Calculated properties

rhombohedral Hf2V3Pt (R-3m) by DFT (PBEsol) (remark: without LO-TO splitting) -> highest optical phonon frequency at Γ 335 cm-1
monoclinic LuAlBr6 (C2) by HSE06+D3 -> mean nearest-neighbour (NN) distance of bromine for a coordination number of 2 2.630 Å
AlB2-type ScZn2, (0001) in-plane biaxial strain of -3%, no out-of-plane cell relaxation by OFR2 -> density of states within about 0.2 eV of the Fermi energy 0.577 states/eV per atom, mean Fermi velocity ⟨vF⟩ 5.186 10⁵ m/s, strain energy 28.54 meV per atom, avg. in-plane stress (+ = tension) -9.330 GPa
Ni2AuCd (P4/mmm) by DFT-LDA -> mean Fermi velocity ⟨vF⟩ 2.749 10⁵ m/s
wolframite-type NiMoO4 (P2/c), +1.2% uniaxial strain along [100] by hybrid DFT (HSE06) (remark: not the ground state) -> net magnetic moment μ 0.33 μ_B/atom
triclinic RbCdIrBrCl5 (P1) by hybrid DFT (HSE06) -> calculated Eg 3.67 eV
cubic cobalt distannide (CoSn2) (Fm-3m), (001) in-plane biaxial strain of +0.5% by DFT (PBEsol) -> lowest Γ-point phonon frequency excluding acoustic modes (imaginary reported as negative) 141.6 cm-1
monoclinic RbPCl6 (C2/m) by HSE12 -> calculated minimum direct band gap 3.856 eV, harmonic mean of the directional hole effective masses 1.732 mₑ
CdBi2PbO6 (R3) by DFT (PBEsol) -> elastic constant C33 92.49 GPa, elastic constant C44 27.06 GPa, isotropic Poisson ratio (VRH) 0.372, vL (polycrystal) 3.618 km s⁻¹, transverse elastic wave velocity in the polycrystal 1.633 km s⁻¹, ΘD (elastic) 221.8 K
tetragonal CsRbSe (P4/nmm) by DFT (PBEsol) -> electron effective mass 0.27 mₑ
orthorhombic CdHg2S2Se (Cmc2_1) by GAM -> formation energy per atom -0.17 eV atom⁻¹
rhombohedral BaPdCuGa (R3m) by r2SCAN+SOC -> density of states within about 0.2 eV of the Fermi energy 0.598 states/eV per atom, mean Fermi velocity ⟨vF⟩ 5.285 10⁵ m/s
orthorhombic Nb2CN (Pmma) by DFT (r2SCAN) -> electron-phonon coupling strength λ 0.642, electronic mean free path at T = 300 K 4.281 nm
trigonal Mg2Cd2S3Se (P3m1) by DFT (r2SCAN) -> harmonic mean of the directional hole effective masses 0.502 mₑ
TiSi3C4 (R3m) by PET-MAD-S 1.6 (machine-learned potential) -> mean atomic volume 11.0 Å3/atom
Ba2OsH6 (Fm-3m) by hybrid DFT (HSE06) -> formation energy per atom -0.64 eV atom⁻¹
hexagonal LaAgAs (P-6m2) by DFT-LDA -> calculated Eg 0.00 eV
rhombohedral NaLuPo2 (R-3m), [11-20] axis strained uniaxially by +1.6% by hybrid DFT (HSE06) -> calculated minimum direct band gap 2.000 eV
1T-TaTe2 (P-3m1) by rVV10 -> density of states within about 0.2 eV of the Fermi energy 0.654 states/eV per atom, mean Fermi velocity ⟨vF⟩ 4.711 10⁵ m/s
hexagonal YAu5 (P6/mmm), using the YZn5 cell parameters by hybrid DFT (HSE06) -> calculated Eg 0.00 eV
monoclinic Y2ZrC2N (C2/m) by DFT (r2SCAN) -> calculated Eg 0.00 eV
monoclinic Se2S (C2), (010) in-plane biaxial strain of -1.2% by revPBE0 -> calculated Eg 2.88 eV
cubic V6PtCd (Pm-3) by r2SCAN+D3(BJ) -> formation energy per atom -0.10 eV atom⁻¹
cubic Lu4C3 (I-43d) by DFT (r2SCAN) (remark: without LO-TO splitting) -> highest optical phonon frequency at Γ 567 cm-1